DFT results

Al3 Au2 Hf2 Rh1 Zr1 (Amm2), neutral interstitial H atom, 36-site supercell, all Δμ = 0 relative to the elemental phases | DFT-PBEsol | formation enthalpy: -0.08 eV
Al1 Mo3 Nb3 Pt1 (R3), neutral Pt antisite on the Nb site, cell size N_atoms = 32 | r2SCAN+SOC | mean density of states in a window of roughly ±0.4 eV centred on EF: 0.885 states/eV per atom
MgRh2Si (Cmcm), (001) surface, 14.0 Å film | DFT-r2SCAN | surface energy: 2.02 J/m²
Al3 Ir2 Rh1 (P4/mmm) | vdW-DF | mean density of states in a window of roughly ±0.4 eV centred on EF: 0.303 states/eV per atom
ordered PbS₀.₂Se₀.₄Te₀.₄ (Immm), (100) surface plane, thickness t = 8.8 Å | DFT-r2SCAN | IP: 4.58 eV
Mn1 Sn2 Te4 (C2/m), (110) surface plane, thickness t = 11.7 Å | DFT-r2SCAN | electron work function: 4.81 eV
ZrMn2P2 (I4/mmm) | DFT-PBEsol | mean density of states in a window of roughly ±0.2 eV centred on EF: 0.819 states/eV per atom
Co1 In8 (P31m) | r2SCAN+rVV10 | mean density of states in a window of roughly ±0.4 eV centred on EF: 0.454 states/eV per atom
Sb4 Te7 Y1 (P3̄m1), Sn-for-Sb substitution (3-fold site), 1 of 12 replaced | r2SCAN+D3(BJ) | unit-cell parameter a: 4.328 angstrom | lattice constant c: 24.32 angstrom | mean distance between the dopant and its 3 nearest neighbours: 3.079 angstrom | relative variation of the volume per atom: 0.390 %
ordered Ba₀.₇₅Ca₀.₂₅ (Fm3̄m), neutral Ca vacancy defect, cell size N_atoms = 32 | DFT-r2SCAN | mean density of states in a window of roughly ±0.4 eV centred on EF: 1.492 states/eV per atom
Au1 C1 Co1 Y2 (Cmmm) | DFT-r2SCAN | average volume per atom: 18.0 Å³/atom
N3 Y4 Zn1 (P6₃/mmc), neutral interstitial N, cell size N_atoms = 48 | DFT-HSE06 | mean density of states in a window of roughly ±0.4 eV centred on EF: 0.276 states/eV per atom